First-principles data

TaVRh6 (P4/mmm), neutral H interstitial, 32-atom cell by r2SCAN meta-GGA → greatest distance moved by any host atom 0.159 Å
Nb18AlB35 (R3m, rhombohedral) by HSE06 hybrid DFT → N(E) within ~0.4 eV of EF 0.293 states/eV per atom
Sr2Au6Ge3 (P31m, trigonal), In(Au) center (3-fold site), 1 out of 18 by r2SCAN meta-GGA → lattice parameter a 7.905 Å, lattice parameter c 4.577 Å, mean distance between the dopant and its 3 nearest neighbours 2.830 Å, ΔV/V (per-atom volumes) 1.736 %
BaCuSi(11-20) surface (P-6m2, hexagonal), film thickness 10.3 Å by r2SCAN+SOC → electron work function 2.8 eV
BaAl2Sn2(100) surface (P4/nmm, tetragonal), film thickness 7.6 Å by rev-vdW-DF2 (remark: doubtful: it includes the strain energy of another functional's geometry) → surface energy per unit area 0.5 J m⁻²
Ga8Te3SeS4 (P1, triclinic), neutral Ga(i) center, 32-atom cell, chemical potentials of the pure elements by r2SCAN+D3(BJ) → defect formation enthalpy ΔHf 1.7 eV
TlMnAlF6 (P312, trigonal), S(F) center, 1 out of 18 by r2SCAN+rVV10 → substitutional energy 4.2 eV
β-SeO2 (Pmc21, orthorhombic), vanadium incorporated on the selenium sublattice (site 2 of 2), 1 out of 8 by r2SCAN+rVV10 → substitutional energy -4.6 eV